DFT results

crystal  space group  system  theory  result
Al$_4$Hf$_2$ZrC$_6$  No. 166  $\mathrm{Ga_{Al}}$ defect (site 1 of 2), substitution level 1/16  DFT-r2SCAN  a 3.323 Å; lattice constant c 49.00 Å; average bond length at the dopant site (4 nearest neighbors) 2.102 Å; volumetric strain based on volume per atom 0.137 %
RhPt$_2$  No. 141  -  DFT-r2SCAN  a 3.894 Å; lattice constant c 23.38 Å; mass per unit volume 18.48 g cm⁻³; average nearest-neighbor distance ⟨d$_{NN}$⟩ 2.728 Å; minimum nearest-neighbour distance 2.710 Å
TiNb$_4$C$_4$  No. 87  $\mathrm{B_{C}}$ defect, substitution level 1/16  DFT-r2SCAN  a 7.038 Å; lattice constant c 4.485 Å; average bond length at the dopant site (6 nearest neighbors) 2.241 Å; volumetric strain based on volume per atom 0.579 %
Mg2SiO4  P-3m1  Sb substituting for Si, 1 in 6  DFT-r2SCAN  a 5.963 Å; lattice constant c 4.885 Å; average bond length at the dopant site (4 nearest neighbors) 1.990 Å; volumetric strain based on volume per atom 3.074 %
Ca$_2$Zn$_3$Al  No. 194  -  DFT-r2SCAN  a 5.616 Å; lattice constant c 8.727 Å; mass per unit volume 4.225 g cm⁻³; average nearest-neighbor distance ⟨d$_{NN}$⟩ 2.860 Å; mean bond length at the Zn site for 12-fold coordination 3.003 Å
Cd$_8$S$_6$SeTe  No. 160  -  DFT-HSE06  a 4.240 Å; lattice constant c 83.31 Å
Cd2P3I  C2/c  Te substituting for I, 1 in 6  DFT-r2SCAN  a 8.319 Å; b lattice parameter 9.392 Å; lattice constant c 7.513 Å; average bond length at the dopant site (4 nearest neighbors) 2.997 Å; volumetric strain based on volume per atom -0.856 %
HfPdGe  P63mc  Sn substituting for Ge, 1 in 12  DFT-r2SCAN  a 4.287 Å; lattice constant c 6.653 Å; average bond length at the dopant site (10 nearest neighbors) 2.884 Å; volumetric strain based on volume per atom 1.204 %
magnesium aluminium oxide spinel  -  $\mathrm{In_{Al}}$ defect, substitution level 1/16  DFT-r2SCAN  a 8.140 Å; average bond length at the dopant site (6 nearest neighbors) 2.126 Å; volumetric strain based on volume per atom 2.085 %
ScAlN$_2$  No. 99  -  DFT-r2SCAN  a 3.068 Å; lattice constant c 12.73 Å
In$_{15}$FeSe$_{16}$  No. 156  -  r2SCAN+D3(BJ)  a 8.026 Å; lattice constant c 16.90 Å
hexagonal LiO  P63/mmc  Ge substituting for Li (site 2 of 2), 1 in 16  DFT-PBEsol  a 3.029 Å; lattice constant c 8.358 Å; average bond length at the dopant site (6 nearest neighbors) 1.952 Å; volumetric strain based on volume per atom 3.940 %